DFT results

trigonal BaFeAsO6 (P312), lattice parameters set to BaRuAsO6 values by r2SCAN (remark: without LO-TO splitting) → highest optical phonon frequency at Γ 688 cm^-1